r2SCAN gives Ba2Cd(BO3)2 (C2/m) an average QTAIM atomic volume of Ba of 22.7 Å^3, an average QTAIM atomic volume of Cd of 14.0 Å^3, an average QTAIM atomic volume of B of 1.6 Å^3 and an average QTAIM atomic volume of O of 14.6 Å^3.

r2SCAN predicts that Ta3FeRu4 (Pmmm) has an average QTAIM atomic volume of Ta of 13.0 Å^3, an average QTAIM atomic volume of Fe of 11.4 Å^3 and an average QTAIM atomic volume of Ru of 17.6 Å^3.

r2SCAN+rVV10 gives Ca$_{6}$Bi$_{3}$P (C2/m, monoclinic) a formation energy of -1.03 eV atom⁻¹.

r2SCAN gives Fe$_{2}$AsSe$_{3}$ (Pm, monoclinic) a worst-axis resistivity scaling figure of merit ρ$_{0}$ × λ of 429 ×10⁻¹⁶ Ω m².

r2SCAN predicts that Y$_{3}$MgAl$_{2}$ (P$\bar{3}$m1, trigonal) has a lightness (L*) of 81, a CIELAB a* of 1, a b* of 0.00 and a CIELAB chroma C* of 1.

r2SCAN gives RbAuF$_{6}$ (R$\bar{3}$m, rhombohedral) an in-plane electron effective mass m*$_{ab}$ of 5.7 m_0 and a m$_{e}$* along c of 3.8 m_0.

HSE06 predicts that Na$_{2}$PdNpO$_{6}$ (R$\bar{3}$, rhombohedral) has a calculated E$_{gap}$ of 2.63 eV.

r2SCAN gives Y$_{2}$MgPdO$_{6}$ (P2$_{1}$/c, monoclinic) a single-crystal elastic constant C11 of 269 GPa, a single-crystal elastic constant C12 of 142 GPa, a single-crystal elastic constant C13 of 107 GPa, a single-crystal elastic constant C22 of 299 GPa, a single-crystal elastic constant C23 of 125 GPa and a single-crystal elastic constant C33 of 271 GPa.

r2SCAN predicts that Li$_{2}$GaH$_{5}$ (I4$_{1}$/amd, tetragonal) has an electron DOS effective mass of 0.62 m_0, an effective density of states in the conduction band at 300 K of 1.2e+19 cm⁻³, an energy separation between the two lowest conduction bands of 0.78 eV, an effective hole mass of 2.0 m_0, a DOS effective mass m*$_{DOS}$ (holes) of 6.8 m_0 and an effective density of states at the valence band edge at 300 K of 4.5e+20 cm⁻³.

r2SCAN+rVV10 predicts that Ba$_{3}$Pd$_{2}$Sb$_{3}$ (Cmcm, orthorhombic) has a 5p-projected electron count per Sb site in the occupied bands of 4.2 and a Sb 5p-band center vs. E$_{F}$ (occupied states) of -2.08 eV.

r2SCAN predicts that RhPt$_{9}$Cu$_{2}$ (P4/mmm, tetragonal) has a volume per atom of 14.6 Å3/atom.

r2SCAN gives HfV4Mn5 (P4/mmm) a modulus of the Hf atomic spin moment with SO coupling of 0.57 μ_B, a modulus of the V atomic spin moment with SO coupling of 2.05 μ_B and a spin contribution to the total magnetic moment with SOC of 3.47 μB per formula unit.

r2SCAN predicts that Rb$_{2}$AgF$_{4}$ (I4/mmm, tetragonal) has a magnetisation μ$_{0M}$ of 0.087 T and a spin polarization at the Fermi level of -72 %.

r2SCAN predicts that Y$_{4}$GaTeS$_{2}$ (P2/m, monoclinic) has an ε$_{2}$ at 3 eV excluding the intraband (Drude) term of 6.2 and an ε$_{2}$ at 5 eV excluding the intraband (Drude) term of 6.2.

r2SCAN gives Ag$_{2}$In$_{8}$Ga (C2/m, monoclinic) a plasma frequency of 6.33 eV, an rms Fermi velocity ⟨v_F²⟩^(1/2) of 10.1 ×10⁵ m/s, a ρ$_{0}$ × λ of 12.9 ×10⁻¹⁶ Ω m², a lowest plasma frequency ω$_{p}$ of 5.94 eV, a max. plasma freq. of 6.64 eV and a product of bulk resistivity and mean free path (ρ$_{0λ}$) along the optimal axis of 12.1 ×10⁻¹⁶ Ω m².

r2SCAN predicts that TiFe$_{6}$Si$_{5}$ (Immm, orthorhombic) has a 3d-projected electron count per Ti site in the occupied bands of 3.1, a Ti 3d-band center vs. E$_{F}$ (occupied states) of -3.56 eV, a 3d-projected electron count per Fe site in the occupied bands of 7.2, a Fe 3d-band center vs. E$_{F}$ (occupied states) of -2.76 eV, a 3p-projected electron count per Si site in the occupied bands of 2.8 and a Si 3p-band center vs. E$_{F}$ (occupied states) of -5.92 eV.